First-principles data

compound & space group & functional & remark & magnetic moment [μB per atom] \\
\hline
chalcopyrite AgAlTe$_2$ & - & HSE06+D3 & - & 0.00 \\
Hf2ZrFe9 & R-3m & r2SCAN meta-GGA & - & 1.50 \\
HoCrO4Br & C2/m & r2SCAN+rVV10 & 4f moments left out & 0.00 \\
TlScTe2 & R-3m & r2SCAN meta-GGA & - & 0.00 \\
K$_4$HfS$_4$ & P4$_2$/nmc, No. 137 & r2SCAN+rVV10 & - & 0.00 \\
TaMo$_3$ & Fm$\bar{3}$m, No. 225 & r2SCAN meta-GGA & - & 0.00 \\
3R-CuAlO$_2$ & - & r2SCAN+rVV10 & - & 0.00 \\
La$_8$Ge$_5$S & I$\bar{4}$, No. 82 & r2SCAN meta-GGA & the magnetic order is undecided & 0.12 \\